Within transition-state theory on RPBE//r2SCAN+rVV10, the etch step (*O)3SiF + CF4(g) → (*O)2SiF2 + *OCF3 (CF4 breaking the Si-O back bond) on amorphous SiO2 with a surface OH concentration of 4.1 × 10¹⁴ cm⁻² (reacting Si: initial d(Si-F) = 1.58 Å, d(Si-O) = 1.60, 1.61, 1.63 Å, 1.63 Å bond broken, 1.45 nm² supercell) (remark: r2SCAN+rVV10 missed its lab check on barriers; one patch of a glass that a learned potential made; one site of one small amorphous model; the reference surface relaxed to a lower form; the surface is metastable, as it has a lower form) is found to have a log10 of the rate of crossing the barrier in s⁻¹ (from the gas at 1 Torr, per free site, 25 °C) of -58.4, a log10 of the rate of crossing the barrier in s⁻¹ (from the gas at 1 Torr, per free site, 250 °C) of -32.3 and a log10 of the rate of crossing the barrier in s⁻¹ (from the gas at 1 Torr, per free site, 600 °C) of -18.3.
Within transition-state theory on r2SCAN+rVV10, the etch step CF3I(g) → CF2 (on 1 Ga) + F (on 1 Ga) + I (on 1 P) (CF3I breaking its C-I bond) on bare GaP(110) surface (1.25 nm² surface cell) (remark: not checked against measurements) is found to have a log10 of the rate of crossing the barrier in s⁻¹ (from the gas at 1 Torr, per free site, 25 °C) of -10.1, a log10 of the rate of crossing the barrier in s⁻¹ (from the gas at 1 Torr, per free site, 250 °C) of -5.0, a log10 of the rate of crossing the barrier in s⁻¹ (from the gas at 1 Torr, per free site, 600 °C) of -2.0, a log10 of the rate constant of crossing the barrier in s⁻¹ (from the adsorbed state, 25 °C) of -8.7, a log10 of the rate constant of crossing the barrier in s⁻¹ (from the adsorbed state, 250 °C) of 0.5 and a log10 of the rate constant of crossing the barrier in s⁻¹ (from the adsorbed state, 600 °C) of 5.5.
Within transition-state theory on rev-vdW-DF2//r2SCAN+rVV10, the reaction O-AlEt2* + H2O → O-AlEt(OH)* + C2H6 (co-reactant's ligand exchange; following O-H* + AlEt3 → O-AlEt2* + C2H6; the grafted Al is bonded to one O and one OH of the surface) on hydroxylated monoclinic HfO2 (-111) with terminal and bridging OH densities of 2.3 and 2.3 nm⁻² respectively (1.31 nm² supercell) (remark: r2SCAN+rVV10 missed its lab check on barriers; a higher saddle may lie on the way; the barrier may be largely the molecule's release from another site) is found to have a log10 of the rate of crossing the barrier in s⁻¹ (from the gas at 1 Torr, per free site, 300 °C) of 4.5, a log10 of the rate of crossing the barrier in s⁻¹ (from the gas at 1 Torr, per free site, 400 °C) of 4.2, a log10 of the rate constant of crossing the barrier in s⁻¹ (from the adsorbed state, 100 °C) of 0.3, a log10 of the rate constant of crossing the barrier in s⁻¹ (from the adsorbed state, 200 °C) of 3.0, a log10 of the rate constant of crossing the barrier in s⁻¹ (from the adsorbed state, 300 °C) of 4.7 and a log10 of the rate constant of crossing the barrier in s⁻¹ (from the adsorbed state, 400 °C) of 5.9.
The reaction Si4H10(g) → Si2H5* + Si2H5* (dissociative adsorption) at the two atoms of one dimer (bare Si and bare Si) on otherwise H-covered Si(001)-2×1 (2.36 nm² cell) was studied in transition-state theory on r2SCAN+rVV10 (remark: this method missed its lab check on barriers; a lower path may exist), where its log10 of the rate of crossing the barrier in s⁻¹ (from the gas at 1 Torr, per free site, 400 °C) equals 1.0, its log10 of the rate of crossing the barrier in s⁻¹ (from the gas at 1 Torr, per free site, 600 °C) equals 0.8, its log10 of the rate of crossing the barrier in s⁻¹ (from the gas at 1 Torr, per free site, 800 °C) equals 0.8, its log10 of the rate of crossing the barrier in s⁻¹ (from the gas at 1 Torr, per free site, 1000 °C) equals 0.8, its log10 of the rate constant of crossing the barrier in s⁻¹ (from the adsorbed state, 400 °C) equals 9.1 and its log10 of the rate constant of crossing the barrier in s⁻¹ (from the adsorbed state, 600 °C) equals 10.1.
Within transition-state theory on rev-vdW-DF2//r2SCAN+rVV10, the etch step (*C)3Si• + CH3Cl(g) → (*C)3SiCl + CH3(g) (the dangling bond taking Cl from CH3Cl) on SiC (4H polytype, (0001) surface, each top Si singly H-terminated) (0.98 nm² surface cell) (remark: r2SCAN+rVV10 missed its lab check on barriers; on the hexagonally stacked one of this polytype's two terraces; semilocal DFT tends to lower or remove radicals' barriers) is found to have a log10 of the rate of crossing the barrier in s⁻¹ (from the gas at 1 Torr, per free site, 250 °C) of 4.4 and a log10 of the rate of crossing the barrier in s⁻¹ (from the gas at 1 Torr, per free site, 600 °C) of 4.2.
The reaction NH2(g) + H* → NH3(g) (abstraction by a radical) at a surface C atom on hydrogen-terminated diamond (001) (2×1) surface (1.01 nm² surface cell) was studied in transition-state theory on r2SCAN+rVV10 (remark: this method missed its lab check on barriers), where its log10 of the rate of crossing the barrier in s⁻¹ (from the gas at 1 Torr, per free site, 700 °C) equals 3.6, its log10 of the rate of crossing the barrier in s⁻¹ (from the gas at 1 Torr, per free site, 900 °C) equals 3.7 and its log10 of the rate of crossing the barrier in s⁻¹ (from the gas at 1 Torr, per free site, 1100 °C) equals 3.8.
Within transition-state theory on r2SCAN+rVV10, the etch step (*Ge)2(*GeI)GeI + HI(g) → (*Ge)(*GeI)GeI2 + *GeH (HI breaking the Ge-Ge back bond) on I-terminated Ge(100)-(2×1) (one I per dimer atom) (1.28 nm² surface cell) (remark: this method missed its lab check on barriers; a higher saddle may lie on the way; a lower path may exist) is found to have a log10 of the rate of crossing the barrier in s⁻¹ (from the gas at 1 Torr, per free site, 25 °C) of -34.5, a log10 of the rate of crossing the barrier in s⁻¹ (from the gas at 1 Torr, per free site, 250 °C) of -18.4, a log10 of the rate of crossing the barrier in s⁻¹ (from the gas at 1 Torr, per free site, 600 °C) of -9.7, a log10 of the rate constant of crossing the barrier in s⁻¹ (from the adsorbed state, 25 °C) of -28.9 and a log10 of the rate constant of crossing the barrier in s⁻¹ (from the adsorbed state, 250 °C) of -11.5.
Within transition-state theory on ωB97M-V//r2SCAN+rVV10, the reaction SiHCl3(g) + H* → SiHCl2* + HCl(g) (exchange with a surface group; the molecule's Si atom gives one of its own H atoms to the leaving group, and takes the surface's) at a surface Sn atom next to Ge on H-covered Ge(001)-2×1 (2.56 nm² cell) (remark: not checked against measurements) is found to have a log10 of the rate of crossing the barrier in s⁻¹ (from the gas at 1 Torr, per free site, 300 °C) of -12.0, a log10 of the rate of crossing the barrier in s⁻¹ (from the gas at 1 Torr, per free site, 400 °C) of -9.8, a log10 of the rate of crossing the barrier in s⁻¹ (from the gas at 1 Torr, per free site, 500 °C) of -8.2, a log10 of the rate constant of crossing the barrier in s⁻¹ (from an intermediate, 300 °C) of -3.9, a log10 of the rate constant of crossing the barrier in s⁻¹ (from an intermediate, 400 °C) of -1.4 and a log10 of the rate constant of crossing the barrier in s⁻¹ (from an intermediate, 500 °C) of 0.4.
Within transition-state theory on HSE06-D3(BJ)//r2SCAN+rVV10, the reaction O-Zr(C5H5)(NMe2)2* + H2O → O-Zr(C5H5)(NMe2)(OH)* + HNMe2 (co-reactant's ligand exchange; following O-H* + ZrCp(NMe2)3 → O-Zr(C5H5)(NMe2)2* + HNMe2; the grafted Zr is bonded to two O of the surface) on amorphous InGaZnO4 with 6.9 OH per nm² (1.16 nm² cell) (remark: r2SCAN+rVV10 missed its lab check on barriers; a higher saddle may lie on the way; a lower path may exist; one patch of a glass that a learned potential made; the products lie above the transition state; the saddle may be that of another motion) is found to have a log10 of the rate of crossing the barrier in s⁻¹ (from the gas at 1 Torr, per free site, 200 °C) of 3.2, a log10 of the rate of crossing the barrier in s⁻¹ (from the gas at 1 Torr, per free site, 300 °C) of 3.1, a log10 of the rate of crossing the barrier in s⁻¹ (from the gas at 1 Torr, per free site, 400 °C) of 3.0, a log10 of the rate constant of crossing the barrier in s⁻¹ (from the adsorbed state, 100 °C) of 3.0, a log10 of the rate constant of crossing the barrier in s⁻¹ (from the adsorbed state, 200 °C) of 5.2 and a log10 of the rate constant of crossing the barrier in s⁻¹ (from the adsorbed state, 300 °C) of 6.6.
The reaction C3H8(g) → CH(CH3)2* + H* (dissociative adsorption; CH(CH3)2 goes to the In atom and H to the N atom) at two top atoms that face each other across a trough (bare In and bare N) on clean (10-10)-oriented InN surface (1.61 nm² surface cell) was studied in transition-state theory on RPBE//r2SCAN+rVV10 (remark: r2SCAN+rVV10 missed its lab check on barriers), where its log10 of the rate of crossing the barrier in s⁻¹ (from the gas at 1 Torr, per free site, 400 °C) equals -7.0, its log10 of the rate of crossing the barrier in s⁻¹ (from the gas at 1 Torr, per free site, 550 °C) equals -5.4 and its log10 of the rate of crossing the barrier in s⁻¹ (from the gas at 1 Torr, per free site, 700 °C) equals -4.3.
Within transition-state theory on rev-vdW-DF2//r2SCAN+rVV10, the etch step *Zn + *SH + HCl(g) → *Zn-Cl + H2S(g) (HCl turning SH into H2S) on zinc-blende ZnS(110) with one H2S per top-layer Zn, one third dissociated into SH and H (1.22 nm² surface cell) (remark: not checked against measurements; the reference surface relaxed to a lower form) is found to have a log10 of the rate of crossing the barrier in s⁻¹ (from the gas at 1 Torr, per free site, 25 °C) of 0.4, a log10 of the rate of crossing the barrier in s⁻¹ (from the gas at 1 Torr, per free site, 250 °C) of 1.1, a log10 of the rate of crossing the barrier in s⁻¹ (from the gas at 1 Torr, per free site, 600 °C) of 1.6, a log10 of the rate constant of crossing the barrier in s⁻¹ (from the adsorbed state, 25 °C) of 4.8, a log10 of the rate constant of crossing the barrier in s⁻¹ (from the adsorbed state, 250 °C) of 7.8 and a log10 of the rate constant of crossing the barrier in s⁻¹ (from the adsorbed state, 600 °C) of 9.3.
Within transition-state theory on HSE06-D3(BJ)//r2SCAN+rVV10, the reaction SiHCl3(g) → SiHCl2* + Cl* (dissociative adsorption; SiHCl2 goes to the P atom and Cl to the Si atom) at the two atoms of one dimer (bare Si and bare P) on 2×1-reconstructed Si(001), otherwise H-terminated (2.36 nm² surface cell) (remark: r2SCAN+rVV10 missed its lab check on barriers) is found to have a log10 of the rate of crossing the barrier in s⁻¹ (from the gas at 1 Torr, per free site, 400 °C) of 0.2, a log10 of the rate of crossing the barrier in s⁻¹ (from the gas at 1 Torr, per free site, 600 °C) of 0.4, a log10 of the rate of crossing the barrier in s⁻¹ (from the gas at 1 Torr, per free site, 800 °C) of 0.5, a log10 of the rate of crossing the barrier in s⁻¹ (from the gas at 1 Torr, per free site, 1000 °C) of 0.7, a log10 of the rate constant of crossing the barrier in s⁻¹ (from the adsorbed state, 400 °C) of 7.6 and a log10 of the rate constant of crossing the barrier in s⁻¹ (from the adsorbed state, 600 °C) of 8.5.